Simulation summary

Task: estimate the MACE-MPA-0 (machine-learned potential) result for ZnLaPO (space group R-3m) (-4.5% uniaxial deformation along [11-20], cell otherwise fixed).
Answer: elastic strain energy 20.86 meV/atom and σ (uniaxial, tension positive) -8.308 GPa

Task: estimate the r2SCAN result for HgCd3S2Se2 (space group R3m) (+3% (10-10) biaxial strain, out-of-plane dimension fixed).
Answer: elastic strain energy 17.79 meV/atom and average in-plane normal stress (+ tensile, − compressive) 3.266 GPa

Q: What does MS1 give for wurtzite cadmium telluride (biaxial ε∥ = -0.75%, (11-20) plane)?
A: The elastic strain energy is 0.700 meV/atom and the average in-plane normal stress (+ tensile, − compressive) is -0.440 GPa.

Task: estimate the LDA result for FeCeGe3 (space group I4mm) (+2% uniaxial deformation along [001], cell otherwise fixed).
Answer: elastic strain energy 3.225 meV/atom and σ (uniaxial, tension positive) 3.656 GPa

Task: estimate the PET-MAD-S 1.6 (machine-learned potential) result for GaIn2As2Sb (space group P-3m1) (shear strain of +3.38% between the [0001] and [1-100] directions).
Answer: elastic strain energy 3.109 meV/atom and shearing stress (τ) 1.320 GPa

Task: estimate the LDA+U result for AgCuAl2O4 (space group P-6m2) (-1.2% biaxial strain in the (0001) plane).
Answer: elastic strain energy 3.608 meV/atom and average in-plane normal stress (+ tensile, − compressive) -4.884 GPa

Q: What does r2SCAN give for Ga2At3 (space group I41/amd) (-0.75% biaxial strain in the (110) plane)?
A: The elastic strain energy is 0.351 meV/atom and the average in-plane normal stress (+ tensile, − compressive) is -0.205 GPa.

Task: estimate the r2SCAN result for ordered Mg0.5Zn0.5O (space group P-6m2) (+0.8% strain applied along the [1-100] axis).
Answer: elastic strain energy 0.220 meV/atom and σ (uniaxial, tension positive) 0.836 GPa

Q: What does r2SCAN-L give for NbHfLaO6 (space group P-31c) (biaxial ε∥ = -1%, (0001) plane)?
A: The elastic strain energy is 2.848 meV/atom and the average in-plane normal stress (+ tensile, − compressive) is -2.963 GPa.

Task: estimate the r2SCAN result for CoMnZrGe (space group F-43m) (+3% (001) biaxial strain, out-of-plane dimension fixed).
Answer: elastic strain energy 32.34 meV/atom and average in-plane normal stress (+ tensile, − compressive) 11.90 GPa

Task: estimate the SG4 result for CdPb3S2Se2 (space group R3m) (shear strain of +2.4% between the [11-20] and [1-100] directions).
Answer: elastic strain energy 1.054 meV/atom and shearing stress (τ) 0.549 GPa

Q: What does GFN1-xTB (tight binding) give for 3R-molybdenum diselenide (-3% strain applied along the [11-20] axis) (remark: doubtful: it relaxed to a cell whose proportions differ from the given one's by over 8%)?
A: The elastic strain energy is 7.199 meV/atom and the σ (uniaxial, tension positive) is -3.944 GPa.